crystal & symmetry & system & method & remark & ω_max(Γ) [cm^-1] \\
\hline
In2Mg6N & Fm-3m & - & PET-OMAD-S (machine-learned potential) & without LO-TO splitting & 437 \\
Mg2GeSiP4 & I-4 & - & PET-OMat-S (machine-learned potential) & without LO-TO splitting & 450 \\
PtCa2O4 & Cmmm & - & SG4 & without LO-TO splitting & 537 \\
SnSrTeO6 & P312 & - & r2SCAN & without LO-TO splitting & 686 \\
Cu2ZnSiS2Se2 & Fmm2 & at 6 GPa & LDA & without LO-TO splitting & 498 \\
AcCsSe2 & P63/mmc & under biaxial strain of +1.6% in the (11-20) plane, other dimensions fixed & r2SCAN & without LO-TO splitting & 164 \\
ZnC4H4S4 & C2 & - & r2SCAN & without LO-TO splitting & 3086 \\
Zn2CsBO3Cl2 & R32 & (0001)-plane biaxial strain: -1.5% & SevenNet-0 (machine-learned potential) & without LO-TO splitting & 1233 \\
AgTlGeF6 & P312 & - & HSE06 & without LO-TO splitting & 602 \\
CaTeO4 & P2/c & on the lattice of CaWO4 & PBEsol & without LO-TO splitting & 798 \\
PdZrSi2 & R-3m & - & r2SCAN & without LO-TO splitting & 323 \\
Si4C3Ge & P-43m & - & r2SCAN & without LO-TO splitting & 665 \\
AlNiRuNb & I-4m2 & - & PBEsol & without LO-TO splitting & 340 \\
Pt2Ge3S2Se3 & R3m & at a pressure of 0.5 GPa & PET-OMat-S (machine-learned potential) & without LO-TO splitting & 224 \\
AgCuY & Cmcm & - & PBEsol & without LO-TO splitting & 183 \\
Na2KSbSeS3 & Cm & - & PET-OMAD-S+D3(BJ) (machine-learned potential) & without LO-TO splitting & 374 \\
CuGdO2 & P63/mmc & - & PBEsol & without LO-TO splitting & 721 \\
CuTiY & P4/nmm & - & MACE-MPA-0 (machine-learned potential) & without LO-TO splitting & 196 \\
ZnCu2Br4 & P-42m & - & PBEsol+D3(BJ)-ATM & without LO-TO splitting & 218 \\
CoRh7 & Fm-3m & - & HISS & not the ground state; without LO-TO splitting & 256 \\
Ta2NbAsP2 & Amm2 & - & PBEsol & without LO-TO splitting & 375 \\
GaAgZr4 & I422 & -2.4% strain along the [100] axis, no transverse cell relaxation & MACE-MPA-0 (machine-learned potential) & without LO-TO splitting & 168 \\
BaCu2TiS3Se & P1 & - & PET-MAD-S 1.6 (machine-learned potential) & without LO-TO splitting & 422 \\
InSn7 & I-42m & - & GFN1-xTB (tight binding) & without LO-TO splitting & 246 \\